DFT results

| Formula | System | Method | Shortest oxygen-ruthenium distance [Å] | QTAIM (Bader) atomic charge of the O solute [e] | Grain boundary expansion relative to the clean boundary, measured along the boundary normal [Å] |
|---|---|---|---|---|---|
| O at a (10$\bar{1}$3)[1$\bar{2}$10] STGB in hcp Ru | at interstitial sites, 4.5 atoms nm⁻² of solute | r2SCAN | 1.93 | -1.03 | 0.28 |